DFT results

[PBEsol on HSE06 geometries] w-aluminium nitride, Ge_Al defect, charge 0, spin 1/2, about Cs symmetry, nucleus: Al with 4 N at 1.89 to 1.90 Å, 5.22 Å from the atom with the most spin, mean of 2 alike (remark: this charge is never the stable one; the isotropic part lacks core polarization): isotropic ²⁷Al hyperfine coupling a = 12.1 MHz, axial ²⁷Al hyperfine coupling b (A∥ = a + 2b) = 0.26 MHz
[PBEsol on HSE06 geometries] corundum (aluminium oxide), V_O-V_O complex, charge -1, spin 1/2, about Ci symmetry, nucleus: Al with 6 O at 1.84 to 1.98 Å, 5.52 Å from the atom with the most spin, mean of 2 alike (remark: the isotropic part lacks core polarization): isotropic ²⁷Al hyperfine coupling a = 23.6 MHz, axial ²⁷Al hyperfine coupling b (A∥ = a + 2b) = 0.61 MHz